Calculated properties

the transition state for diffusion of B into the Si-terminated tetragonal WSi₂(112) surface (1.2 B/nm², most stable surface site ↔ most stable subsurface site within the top 2.15 Å) was studied in rev-vdW-DF2, where its vertical offset of B above the highest atoms of the clean substrate equals -0.31 Å, its r(B–nearest Si) equals 1.98 Å, its r(B–nearest W) equals 2.17 Å and its AIM atomic charge q_B equals -0.96 e.